Computed values

Calculations on SbNO<sub>2</sub>Cl<sub>6</sub> [Cmmm] with SevenNet-l3i5+D3(BJ) (machine-learned potential) yield a heat of formation of -0.5 eV/atom.
With WC, we obtain for Ba<sub>3</sub>SnO<sub>4</sub> [Amm2] a heat of formation of -2.3 eV/atom.
Calculations on Pd<sub>2</sub>Ni<sub>2</sub>GeTi [P4mm] with LDA (remark: doubtful: it includes the strain energy of another functional's geometry) yield a heat of formation of -0.4 eV/atom.
Calculations on Rh<sub>3</sub>NiAl<sub>4</sub> [P4/mmm] with AM05 yield a heat of formation of -1.0 eV/atom.